First-principles data

amorphous InGaZnO4 cooled from the melt at 270 K/ps, Ga atom (bonded to 4 O; to 5 O without the defect; 3.66 Å from the defect) at an O vacancy (charge +2; the missing O was bonded to 1 In and 2 Zn; nearest metals Zn at 1.9 Å, Zn at 2.3 Å, In at 2.4 Å, Zn at 3.3 Å and In at 3.3 Å); HSE06 on r²SCAN geometries (remark: such values missed their lab check; a learned potential made the glass); NQCC C_Q for Ga-71: 28.7 MHz
the reaction Al(CH3)3* + RhF6* → Al(CH3)3F* + RhF5* on Rh(111); harmonic transition-state theory on rev-vdW-DF2 (remark: this method missed its lab check on barriers; a bond is so stretched that an adsorbate may be little more than its pieces; a pose with a barely broken bond is lower; only an estimate, as no saddle converged; further bonds break past the saddle); log10 of the reverse rate coefficient in s⁻¹ per surface site at 300 °C, for unit coverages of the reacting species: 0.7
an adatom of Fe on free-standing monolayer 2H-WS2; r²SCAN+rVV10 (remark: not checked against measurements); binding energy of the free neutral atom to the sheet (positive if bound): 1.65 eV
gas-phase reaction InMe2Cl → InMeCl + Me; a collision-limit estimate on PBE0-D3(BJ) (remark: not checked against measurements); upper limit of log10 k∞ (k∞ in s⁻¹) at 200 °C: -9.6; upper limit of log10 k∞ (k∞ in s⁻¹) at 300 °C: -4.7; upper limit of log10 k∞ (k∞ in s⁻¹) at 400 °C: -1.3
amorphous In-Ga-Zn oxide (In:Ga:Zn = 5:1:6), O atom (bonded to 2 In and 2 Zn; 2.90 Å from the defect) at an O vacancy holding two H (charge 0; as two H on metals; the missing O was bonded to 2 In and 1 Ga; nearest metals Ga at 1.8 Å, In at 2.1 Å, Zn at 3.0 Å, In at 3.2 Å and Zn at 3.4 Å); r2SCAN meta-GGA (remark: not checked against measurements; a learned potential made the glass; includes a lasting rearrangement of the glass; with the core hole its sign may differ); O 1s XPS binding energy shift (initial-state approximation) referenced to the mean of all O sites in the defect-free film: 0.07 eV; initial-state ΔBE(O 1s) vs. the same atom without the defect: -0.12 eV
gallium mononitride (P63mc, no. 186), Sn_Ga at the PSF on the (11-20) plane, displacement vector 1/2[1-101], charge state +1; r2SCAN meta-GGA (remark: not checked against measurements); segregation energy at the site closest to the fault plane (negative = bound): -0.038 eV
zinc monoxide, pair made of a substitutional nitrogen impurity at the oxygen site and a substitutional nitrogen impurity at the oxygen site, charge -1, spin 1/2, about Cs symmetry, nucleus: Zn with 1 N at 1.96 Å and 3 O at 1.98 to 2.00 Å, 1.96 Å from the atom with the most spin; r²SCAN on HSE06 geometries (remark: the isotropic part lacks core polarization); isotropic part of the zinc-67 hyperfine coupling: 13.1 MHz; ⁶⁷Zn dipolar hyperfine coupling T (A∥ = a_iso + 2T): 5.08 MHz
one Ir atom on free-standing pristine monolayer h-BN, at 6% biaxial tension; r²SCAN+rVV10 (remark: this method missed its lab check); adsorption energy at the most stable site, relative to the isolated atom (positive = bound): 1.51 eV; energy at the penetration transition state, referenced to the free atom: 0.58 eV; relative energy of the deepest site (zero: Ir atom in its bulk): 6.07 eV; ETS for penetration vs. bulk Ir: 8.16 eV
clean Cu(111) vs. SiOCH modelled as methylated a-SiO2 with 2.8 Si-CH3/nm² and 1.4 OH/nm², initial uptake of pentakis(dimethylamido)tantalum after the inhibitor bis(dimethylamino)dimethylsilane (100 Pa; a full layer wherever it stays), at 10 Pa precursor; transition-state theory on r²SCAN+rVV10 (no better than guessing on published processes) (remark: this method missed its lab check on sticking probabilities; first steps on ideal surfaces, not a film's selectivity; one patch of a glass that a learned potential made; the slab may have a lower form; this approach missed its lab check on selectivity; uptake on Cu(111) may be too high; uptake on SiOCH is rough); log10[uptake rate on Cu(111) / uptake rate on SiOCH] at 150 °C: 10.3; log10[uptake rate on Cu(111) / uptake rate on SiOCH] at 250 °C: 9.5; log10[uptake rate on Cu(111) / uptake rate on SiOCH] at 350 °C: 8.7
bulk MgCl2 (R-3m), etch reaction MgCl2(s) + 2 iPrOH(g) → Mg(OiPr)2(g) + 2 HCl(g); ωB97M-V//r²SCAN+rVV10 (remark: only r2SCAN+rVV10 has a lab check's verdict); overall reaction energy, normalized per atom removed: 4.44 eV
Si dangling bond with mixed back-bonding (two C, one N) near nitrided-SiO2-covered 4H-SiC(11-20), 0.6 Å into the 4H-SiC from interface 1, total charge 0, reaction: Si-F + H2O → Si-OH + HF; r2SCAN meta-GGA (remark: one path at one site in one model; an end point may not be fully relaxed; the reactants have a lower arrangement; not checked against measurements); forward barrier height: 1.15 eV; EFS − EIS: 0.74 eV
zincblende Ge0.5Si0.5 (F-43m, no. 216), interstitial nitrogen; r²SCAN with HSE06 band edges (remark: a lower state may be missing); maximum stable charge state, q_max: 1 e; lowest stable charge state: -1 e
monoclinic HfO2 (P21/c), C on O's site next to a vacancy of O, charge 0, on the O site with 3 Hf at 2.04 to 2.14 Å and the O site with 4 Hf at 2.14 to 2.25 Å, atom: O with 4 Hf at 2.03 to 2.28 Å, 4.1 Å from the defect; PBEsol ΔSCF on r²SCAN geometries (remark: such values missed their lab check); oxygen 1s core-electron binding energy minus its value at the same site in the defect-free lattice: 0.39 eV; O 1s core-level shift with respect to the site-averaged pristine bulk value: 0.63 eV
Si(100)-(2×1), with one H on each dimer atom, band of the bend of SiH bonded to three Si (2 modes per cell) at the reacting site after the step Si-H* + HfI4 → Si-HfI3* + HI, 1.2 nm² cell; rev-vdW-DF2 (remark: not checked against measurements; the product may have lower forms); out-of-plane IR intensity per cell: 0.3 km/mol
PbI2 + I⁺ + 2e⁻ channel in the electron ionization of gas-phase PbI3; r²SCAN-D4//ωB97X-D3(BJ) (remark: not checked against measurements); thermochemical threshold Eth(0 K): 11.15 eV
amorphous Al2O3 film surface with an areal OH density of 7.2/nm², reaction O-H* + MoO2Cl2 → O-MoO2Cl* + HCl at a full inhibitor layer of phenol (bound by phenol + OH* → C6H5O* + H2O; 3.6 per nm²), at a gas pressure of 10 Pa, in a 1.11 nm² simulation cell; transition-state theory on HSE06-D3(BJ)//r²SCAN+rVV10 (remark: not checked against measurements; an unconfirmed saddle; one patch of a glass that a learned potential made; the separated products may be too high; the slab has a lower form; with estimated vibrations); log10 of the site-normalized net reaction rate in s⁻¹ at 250 °C, with competing channels neglected: -4.4; log10 of the site-normalized net reaction rate in s⁻¹ at 400 °C, with competing channels neglected: -3.7; log10 of the site-normalized net reaction rate in s⁻¹ at 550 °C, with competing channels neglected: -3.2
Ta vacancy on Al/Ta-terminated D022 Al3Ta(112), surface reconstruction not considered; RPBE (remark: not checked against measurements; uses lower magnetic states in which it wasn't relaxed); effective formation energy at 300 °C relative to the stoichiometric bulk crystal: 0.22 eV
antipolar Pbca-HfO2 with 12.5% of the host cations replaced by lanthanum and 6.25% by tungsten, zero stress, one Hf26La4W2O64 special quasirandom structure (SQS); r²SCAN+rVV10 (remark: not checked against measurements); energy relative to the polar orthorhombic Pca2_1 phase: -1.8 meV per formula unit
a single Ir adatom on bare MgO(100); r²SCAN+rVV10 (remark: this method missed its lab check on barriers; assumes that the spin changes freely along the path); lowest hopping diffusion barrier: 0.570 eV
clean Al(111) surface after uptake of 1.2 F atoms/nm², 0.83 nm² surface cell; r²SCAN+rVV10; mean atoms-in-molecules (AIM) charge by Bader partitioning for added F with Al coordination number 1: -0.91 e; mean F-Al bond length for added fluorine bonded to 1 Al: 1.683 Å
polar orthorhombic (Pca21) HfO2 with Y on 6.25% of the cation sites, Ti on 3.12% of the cation sites and compensating vacancies on 1.56% of the O sites, stress-free, one quasi-random Hf29Y2TiO63 cell, uniform polarization reversal with the polar and spacer layers swapping roles; GGA-PBEsol (remark: not checked against measurements; another path to the same state is lower); ferroelectric switching energy barrier: 85.3 meV per formula unit
clean CoSi2(111) whose top three atomic planes are Si, Co and Si, in that order, reaction BuSH → C4H8* + HS* + H* (in which further bonds part too; BuSH = butanethiol), 1.10 nm² supercell; r²SCAN+rVV10 (remark: not checked against measurements; other bonds change too); ΔE, separated reactants → adsorbed products: -1.47 eV
zirconium(IV) silicate (I41/amd, no. 141), vacant silicon site, charge -3, spin 1/2, about Cs symmetry, nucleus: Zr with 8 O at 2.06 to 2.27 Å, 2.06 Å from the atom with the most spin; r²SCAN on HSE06 geometries (remark: this charge is never the stable one); atomic spin population (Voronoi partitioning): -0.007 electrons
AlF3 in amorphous form, ligand transfer F* + Hhfac → hfac* + HF, which hands hfac to a top Al atom (originally bonded to 5 F), 1.39 nm² surface cell; transition-state theory on ωB97M-V//r²SCAN+rVV10 (remark: r2SCAN+rVV10 missed its lab check on barriers; a higher saddle may lie on the way; a lower path may exist; one site of one small amorphous model; the barrier may be largely the molecule's release from another site; the products lie above the transition state); log10 of the kinetic constant in s⁻¹ for the adsorbed molecule passing over the barrier at 150 °C: -5.4; log10 of the kinetic constant in s⁻¹ for the adsorbed molecule passing over the barrier at 250 °C: -1.8; log10 of the kinetic constant in s⁻¹ for the adsorbed molecule passing over the barrier at 350 °C: 0.7